compound  space group  theory  elastic constant C11 [GPa]  elastic constant C12 [GPa]  elastic constant C13 [GPa]  elastic constant C22 [GPa]  elastic constant C23 [GPa]  elastic constant C33 [GPa]
CaLaGaO4  Pnma  r²SCAN  151  91.7  80.1  176  90.8  185